Computed values

We ran DFT (PBEsol) on orthorhombic CuAlTe2 (copper aluminum ditelluride) (Fdd2) and found that its volume is 27 Å³ per atom.

When trigonal Al2In4P3As3 (P3m1) is calculated with DFT (PBEsol), the transverse speed of sound in a polycrystal is 2.658 km/s and the elastic Debye temperature is 302.2 K.

When triclinic CuAu2PO4 (P1) (on the lattice of Au2CuAsO4) is calculated with HSE06 hybrid DFT, the calculated band gap is 1.5 eV.

When tetragonal InFe2Si (P4/mmm) (no spin) is calculated with DFT-LDA, the density of states within about 0.4 eV of the Fermi level is 1.190 states/eV per atom.

We ran HSE06 hybrid DFT on K3TaSeTe3 (Cm) (Cm order with 44% unlike pairs) and found that its volume is 39 Å³ per atom.

We ran revTPSS on tetragonal Sr2AlNbO6 (strontium aluminum niobate) (P4/mmm) (P4/mmm order with 67% unlike pairs) (remark: doubtful: it includes the strain energy of another functional's geometry) and found that its energy relative to the Fm-3m order is 48.81 meV/atom.

We ran rVV10 on monoclinic C5Cl2BrI2N (P2_1/c) and found that its mean distance from the Cl site to its first shell of neighbours is 1.739 Å.

We ran DFT (PBEsol) on tetragonal Cd2ZnTi (P4/mmm) (on the lattice of TiZnIn2) and found that its bulk modulus is 80 GPa.

When rhombohedral Hg3MgSTe3 (R3m) is calculated with HSE06 hybrid DFT (remark: doubtful: it includes the strain energy of another functional's geometry), the energy of formation is -0.4 eV per atom.

When double perovskite La2MgGeO6 (-1% biaxial strain in the (0001) plane) is calculated with r2SCAN meta-GGA, the mean electron mass is 1.45 electron masses.

When hexagonal CuAgK2Te2 (P-6m2) is calculated with SevenNet-0 (machine-learned potential) (remark: without LO-TO splitting), the top optical phonon is 164 cm⁻¹.

When Mg2HgCdTe4 (P3m1) is calculated with mBEEF, the volume is 34 Å³ per atom.

When cubic Pd3SmB (Pm-3m) is calculated with DFT (PBEsol), the density of states within about 0.2 eV of the Fermi level is 3.631 states/eV per atom, the spin polarisation near the Fermi level is 78.76 %, the elastic constant C11 is 203.9 GPa, the elastic constant C12 is 112.4 GPa, the elastic constant C44 is -10.49 GPa and the largest spin moment on one atom is 5.375 μB.

We ran DFT (PBEsol) on tetragonal Mo4V3 (I4/mmm) (+1.5% biaxial strain in the (110) plane) and found that its volume is 14 Å³ per atom.

We ran PET-OMAD-S+D3(BJ) (machine-learned potential) on trigonal Sn2Zr2S7Se (P3m1) and found that its volume is 21 Å³ per atom.

When ZrCu4Cd (F-43m) is calculated with r2SCAN-L, the density of states within about 0.2 eV of the Fermi level is 0.250 states/eV per atom.

When cubic ordered Sc0.25Al0.75N (P-43m) is calculated with M06-HF, the median energy of the optical transitions is 14.50 eV.

When tetragonal Ta8V (I4/mmm) is calculated with PET-OMAD-S (machine-learned potential), the lowest optical phonon at the zone centre (negative if imaginary) is 59.29 cm⁻¹.

When monoclinic Rb2H4AsPO8 (C2) is calculated with MACE-MPA-0 (machine-learned potential), the energy of formation is -1.8 eV per atom.

When monoclinic ordered Zn0.25Cd0.75S (Pm) is calculated with DFT (PBEsol), the mean electron mass is 0.13 electron masses.

We ran r2SCAN meta-GGA on tetragonal ZrAlAgTe4 (I-4) and found that its energy of formation is -0.5 eV per atom.

We ran DFT-LDA on trigonal NbZr2Se2Te4 (P3m1) and found that its calculated band gap is 0.0 eV.

We ran DFT (PBEsol) on Sr2LaFe3O9 (P-3m1) (+1% biaxial strain in the (0001) plane) and found that its volume is 11 Å³ per atom.

We ran DFT (PBEsol) on hexagonal CsCdCO3H (P-6m2) and found that its volume is 16 Å³ per atom.